Calculated properties

When H_Pd in Pd(111) (site depth 4.5 Å) (H sitting off-center within the vacancy, E_f of the vacancy included) is calculated with r2SCAN+rVV10 on rescaled rev-vdW-DF2 geometries (remark: the same calculation in rev-vdW-DF2 missed its lab check on pure metals), the substitutional energy of H in place of Pd (H from ½ H2 gas, Pd to bulk Pd) is 0.90 eV. When the etch reaction CdF2(s) + CO(g) → CdF2(CO)(g) of bulk CdF2 (space group Fm-3m) is calculated with r2SCAN+rVV10, the overall reaction energy, normalised to the number of atoms removed is 3.07 eV. When an O vacancy near the interface of amorphous Al2O3 on monolayer MoS2 (layer: amorphous Al2O3, distance from interface 2: 4.8 Å, bonded atoms: 3 Al) is calculated with TASK (remark: one site in one model; one charge is only metastable; the same calculation in HSE06 missed its lab check), the trap level E_t(+1/0) measured from E_V of the MoS2 monolayer is 3.06 eV. When the etch step (*Si)(*SiH)2Si(OH) + HF(g) → (*SiH)2SiF(OH) + *SiH (HF breaking the Si-Si back bond) on Si(110), with one H on each top Si atom (1.25 nm² cell) is calculated with r2SCAN+rVV10, the zero-point energy term ΔZPE in the reaction barrier from the adsorbed state is -0.10 eV, the change in zero-point energy from the separated reactants to the transition state is -0.02 eV, the ZPE correction to E_ads (before reaction) is 0.07 eV and the vibrational zero-point correction to the product energy with respect to the infinitely separated reactants is 0.02 eV. We ran RPBE on Pt migration by the vacancy mechanism in W (space group Im-3m) (path: the lowest for long-range travel, on W's site, paired with a vacancy of W) (remark: the same calculation in PBEsol missed its lab check) and found that its volume of migration, defined as +∂E_m/∂p is 1.3 Å3, its biaxial strain sensitivity of the activation energy for migration, (110) plane, tension positive, signed minimum over orientations is -77 meV/%, its dE_m/dε for in-plane biaxial strain, (110) plane (ε > 0 in tension, max. over orientations) is 40 meV/%, its lower limit over orientations of the slope of hopping barrier versus tensile strain, uniaxial loading along [100] is -17 meV/% and its largest (most positive) strain coefficient of the migration energy among orientations, under uniaxial tension along [100] is 2 meV/%. We ran HSE06 ΔSCF on r2SCAN+rVV10 geometries on a Hf atom (bonded to 4 F, and to 3 O of the surface) of intact adsorbed HfF4 on anatase TiO2(001) hydroxylated to 4.7 terminal OH groups/nm² (adsorbed at a surface density of 0.78 × 10¹⁴ per cm²) (remark: its lab check passed, but had no case like this; the real surface's full reconstruction is left out; its calibration, in a metal, may not carry over; less sure for a transition metal in a compound) and found that its Hf 4f7/2 binding energy (referenced to the vacuum level of the adsorbate-free surface, calibrated to one measured line) is 22.91 eV. When an O atom (neighbours Ga at 1.85 Å (which has 4 O), Ga at 1.94 Å (5 O), In at 2.20 Å (6 O)) in amorphous 1:2:1 indium-gallium-zinc oxide (pristine, quenched model 6) is calculated with HSE06 ΔSCF on r2SCAN geometries (remark: not checked against measurements; a learned potential made the glass), the O 1s core-level shift (CLS) from the mean O binding energy in the pristine film is -0.26 eV. We ran r2SCAN on a Ta atom (bonded to 4 O at 1.85 to 2.01 Å and 1 N at 2.21 Å; 3.5 Å from the defect's centre; 3.5 Å into the amorphous Ta2O5 from the electrode's outer plane) at C on O's site (in the electrode's outer plane) in a stack of TiN(001)–amorphous Ta2O5–TiN(001) junction with O added at an areal density of 5.2 nm⁻² (remark: one small model of the interface; includes a wider rearrangement of the stack; atoms move off their sites) and found that its Ta Bader charge (ground state) is 2.97 e. We ran rev-vdW-DF2 on an ordered monolayer of the amine C4H11N (R-NH2 → RNH2*, R = butyl) on uncovered (110) surface of GeO2 with the rutile structure (2-molecule cell, 3.74 molecules/nm²) (remark: not checked against measurements; sensitive to the slab's thickness) and found that its per-molecule reaction energy ΔE_r (from the uncoated surface and gaseous reactant, ΔE_r < 0 favorable) is -1.80 eV and its monolayer formation energy per unit area from the uncoated surface and the gas (negative if favourable) is -6.7 eV/nm². We ran r2SCAN-D4/SMD//B3LYP-D4 with no outer waters on the aqueous conversion of [Cu(C10H8N2)(H2O)4]²⁺ (octahedral, doublet, ligand bound by 2 ring N) to [Cu(C10H8N2)(H2O)2]²⁺ (square planar, doublet, ligand bound by 2 ring N) (balanced by liquid water; ligand, in any protonation state: 2,2′-bipyridine) (remark: not checked against measurements) and found that its ΔG° at 25 °C is 21.8 kJ/mol. We ran DD-r2SCAN on Ca on Y's site next to a vacancy of O in cubic Y2O3 (space group Ia-3) (in its lowest form at each charge) (remark: the supercell may bias an open shell's anisotropy; not checked against measurements) and found that its (dE_f/dε_∥)_min over orientations, (001) biaxial strain, tension positive, q = 0 is -26 meV/%, its biaxial strain coefficient of the defect formation energy ((001) plane, tensile positive), highest value over all orientations, charge state 0 is -22 meV/%, its rate of change of the formation energy with uniaxial-stress tensile strain along [110], q = 0, lowest value over orientations is -13 meV/% and its dE_f/dε for uniaxial stress ∥ [110] (ε > 0 in tension, q = 0, max. over orientations) is -5 meV/%. We ran transition-state theory on r2SCAN+rVV10 on the etch step (*N)(*O)2Si(NH2) + H2O(g) → (*N)(*O)Si(NH2)(OH) + *OH (H2O breaking the Si-O back bond) on NH2/OH/NH-terminated a-Si2N2O (1.7, 3.4 and 3.4 groups/nm², respectively) (reacting Si: initial d(Si-O) = 1.63, 1.64 Å, d(Si-N) = 1.71, 1.72 Å, 1.63 Å bond broken, 1.18 nm² supercell) (remark: this method missed its lab check on barriers; a higher saddle may lie on the way; its edge-sharing tetrahedra may be unusually reactive; one patch of a glass that a learned potential made; one site of one small amorphous model; the surface is metastable, as it has a lower form) and found that its log10 of the elementary-step rate per free surface site in s⁻¹ from the gas at p = 1 Torr and T = 250 °C is -4.4, its log10 of the elementary-step rate per free surface site in s⁻¹ from the gas at p = 1 Torr and T = 600 °C is -1.9, its log10 of the rate constant in s⁻¹ for passage from the adsorbed state through the TS at 25 °C is -12.2, its log10 of the rate constant in s⁻¹ for passage from the adsorbed state through the TS at 250 °C is -1.6 and its log10 of the rate constant in s⁻¹ for passage from the adsorbed state through the TS at 600 °C is 4.0. When the binding of C3H2O4²⁻ to [Co(C3H2O4)(H2O)4]⁺ in water to give [Co(C3H2O4)2(H2O)2]⁻ and 2 H2O (ligand, in any protonation state: malonate) is calculated with PBE0-D3(BJ)/SMD//B3LYP-D4 with no outer waters (remark: the same calculation in ωB97M-V/SMD missed its lab check; the method's mean absolute error on like measurements is 10.0 log units), the common logarithm of the equilibrium binding constant at 25 °C is 21.9. We ran DD-r2SCAN on B on Mg's site next to Sc on Mg's site in MgO (space group Fm-3m) (in its lowest form at each charge) (remark: not checked against measurements) and found that its (0/+1) donor level above the valence band is 7.22 eV, its dε(+1/0)/dP, referenced to the VBM is 31 meV/GPa and its pressure coefficient of the energy separation from the (+1/0) level up to the CBM is 34 meV/GPa. When Ir substituting for Al in sapphire (aluminium oxide) (charge +1, spin 1/2, about C3 symmetry, nucleus: Al with 6 O at 1.84 to 1.99 Å, 3.57 Å from the atom with the most spin, mean of 3 alike) is calculated with HSE06 (remark: the isotropic part lacks core polarization), the principal ²⁷Al hyperfine coupling of smallest magnitude is 0.69 MHz, the principal ²⁷Al hyperfine coupling of second-largest magnitude is 0.79 MHz and the principal ²⁷Al hyperfine coupling of largest magnitude is 2.85 MHz. When a stack of 6 MoS2 monolayers in AbA BcB CaC BcB CaC BcB order (registry given bottom first, anions in caps) is calculated with optB86b-vdW (remark: not checked against measurements), the valence band maximum with respect to the top-surface vacuum level is -5.456 eV and the conduction band minimum relative to the top vacuum level is -4.505 eV.